We ran rVV10 on C₈H₁₈N₂Te₄ [C2/m, #12] and found that its harmonic mean of the directional hole effective masses is 1.150 m0.

We ran r²SCAN on KBa2O6I [R-3] (+1.6% uniaxial strain along [11-20], other dimensions held) (remark: doubtful) and found that its harmonic mean of the directional hole effective masses is 2.569 m0.

When CO2 [Pbcn] is calculated with rMS-RPBEl (remark: doubtful), the harmonic mean of the directional hole effective masses is 3.869 m0.

When ordered Hf₀.₇₅Zr₀.₂₅O₂ [Cm, #8] is calculated with PBEsol, the harmonic mean of the directional hole effective masses is 1.028 m0 and the ΔE relative to the Pm configuration is -0.074 meV atom⁻¹.

We ran TASK on ZrMgLi₂SeS₃ [Pm, #6] and found that its harmonic mean of the directional hole effective masses is 0.746 m0.

We ran PBEsol on Sc₂C₃N₆ [R3̄c, #167] (remark: doubtful) and found that its harmonic mean of the directional hole effective masses is 1.626 m0.

We ran SCAN+rVV10 on RbYbS2 [P63/mmc] (remark: 4f levels left out) and found that its harmonic mean of the directional hole effective masses is 0.643 m0.

We ran LDA on BiSrK [P4/nmm, #129] (remark: doubtful) and found that its harmonic mean of the directional hole effective masses is 1.102 m0.

We ran r2SCAN+D3(BJ) on Sn₂Ti₂S₇Se [P3m1, #156] (remark: doubtful: the gap is so narrow that the bands may be inverted) and found that its harmonic mean of the directional hole effective masses is 0.480 m0.

When C6H8B2O4 [P-1] (+2.4% biaxial strain in the (010) plane, other dimensions held) is calculated with N12-SX (remark: doubtful), the harmonic mean of the directional hole effective masses is 1.764 m0.

In experiments on unstrained Si (phase not stated), the hole mass is 0.16 m_e (lowest hole mass). We ran mBJ on hexagonal diamond elemental silicon [P6₃/mmc, #194] (+1.5% shear strain between [0001] and [1-100]) and found that its harmonic mean of the directional hole effective masses is 0.306 m0.

We ran LDA on GaSCl [Amm2, #38] (+0.75% biaxial strain in the (001) plane) and found that its harmonic mean of the directional hole effective masses is 2.387 m0.

We ran HSE06 on CoMgC₄N₄Se₄ [I4̄, #82] (remark: doubtful) and found that its harmonic mean of the directional hole effective masses is 6.447 m0.

We ran HSE06 on PdRb₂H₆ [Fm3̄m, #225] (+1% biaxial strain in the (001) plane) (remark: doubtful) and found that its harmonic mean of the directional hole effective masses is 2.736 m0.

When ordered Al₀.₅Ga₀.₅Te [Cm, #8] (+3% biaxial strain in the (001) plane) is calculated with GLLB-SC, the harmonic mean of the directional hole effective masses is 0.346 m0.

When AlIn₅As₂P₄ [P1, #1] (+1% biaxial strain in the (010) plane, other dimensions held) is calculated with r²SCAN, the harmonic mean of the directional hole effective masses is 0.199 m0, the strain energy is 2.396 meV atom⁻¹ and the average in-plane normal stress (+ tensile, − compressive) is 1.496 GPa.

When ZrSnPtS6 [P3m1] is calculated with rev-vdW-DF2, the harmonic mean of the directional hole effective masses is 1.327 m0.

When Hg₂Zn₃MgS₆ [P1, #1] is calculated with PBEsol, the harmonic mean of the directional hole effective masses is 0.363 m0, the Voigt–Reuss–Hill shear modulus is 23.68 GPa, the Young's modulus (Voigt–Reuss–Hill average) is 63.64 GPa, the ν_VRH is 0.344 and the polycrystalline longitudinal sound velocity is 4.368 km/s.

When SnCl2F [I4/mmm] (at 6 GPa) is calculated with MVS, the harmonic mean of the directional hole effective masses is 0.446 m0.

When Ag₃Rb₂KO₆ [C2/m, #12] is calculated with BLYP+D3 (remark: doubtful), the harmonic mean of the directional hole effective masses is 1.659 m0.

When HfNa₂Cs₂Te₄ [C222, #21] is calculated with PBEsol, the harmonic mean of the directional hole effective masses is 0.844 m0.

When C7H11NO4 [P21] (at 2 GPa) is calculated with LDA, the harmonic mean of the directional hole effective masses is 2.604 m0.

When C₂₄H₂₈N₂O₄ [C2/c, #15] (at 3 GPa) is calculated with vdW-DF-cx, the harmonic mean of the directional hole effective masses is 2.054 m0.

We ran rVV10 on GeBi₂Sb₂S₇ [P3̄m1, #164] (remark: doubtful) and found that its harmonic mean of the directional hole effective masses is 0.405 m0.

We ran r²SCAN on Pb₂SrTe₃ [P3̄m1, #164] and found that its harmonic mean of the directional hole effective masses is 0.267 m0.

We ran PBEsol on Ti₃La₄O₁₂ [R3̄, #148] and found that its harmonic mean of the directional hole effective masses is 1.249 m0.

We ran r2SCAN+D3(BJ) on COSe [R3m, #160] (+3% biaxial strain in the (10-10) plane) (remark: doubtful) and found that its harmonic mean of the directional hole effective masses is 2.357 m0.

We ran TPSS on Y2TaNbO8 [Pnc2] (at 12 GPa) (remark: doubtful) and found that its harmonic mean of the directional hole effective masses is 3.450 m0.

We ran r2SCAN+D3(BJ) on TiLa₃O₄Cl₅ [Pnma, #62] (-3% biaxial strain in the (100) plane) and found that its harmonic mean of the directional hole effective masses is 0.935 m0, its strain energy is 15.52 meV atom⁻¹ and its average in-plane normal stress (+ tensile, − compressive) is -4.446 GPa.

We ran AM05+U on ordered Sr₀.₇₅Ca₀.₂₅O [Pm3̄m, #221] and found that its harmonic mean of the directional hole effective masses is 0.844 m0.

When InSbS2 [R3m] is calculated with rVV10, the harmonic mean of the directional hole effective masses is 0.287 m0.

We ran r²SCAN on AlAu₂BSe₄ [I4̄, #82] (on the lattice of Ag2AlBSe4) and found that its harmonic mean of the directional hole effective masses is 0.688 m0.